Calculated properties

formula	symmetry	system	method	result
orthorhombic Cu<sub>7</sub>K<sub>5</sub>O<sub>6</sub>	Immm	-	HSE06 hybrid DFT	atomic volume 19.5 Å³ per atom
tetragonal BO<sub>4</sub>Sb	I4<sub>1</sub>/amd	temperature: 300	Boltzmann equation in r2SCAN	direction-averaged lattice contribution to the thermal conductivity at 300 K from Boltzmann transport theory at the r2SCAN level 24.29 W/m-K; minimum over directions of the r2SCAN lattice thermal conductivity (LTC) at 300 K 22.2 W/m-K; max/min LTC anisotropy at 300 K (DFT-r2SCAN + BTE) 1.28; mean relative phonon linewidth at 300 K (BTE, r2SCAN) 0.98 %; off-diagonal share of the lattice thermal conductivity at 300 K from r2SCAN Boltzmann transport 1.89 %
orthorhombic Au<sub>5</sub>Si<sub>3</sub>	Imm2	-	DFT (PBEsol)	atomic volume 17.2 Å³ per atom
Ru2SiO4	Fd-3m	-	r2SCANh	ion-clamped dielectric constant 5.67; lowest zone-center optical phonon frequency 148 cm⁻¹; highest zone-centre vibrational frequency including the LO shift 877 cm⁻¹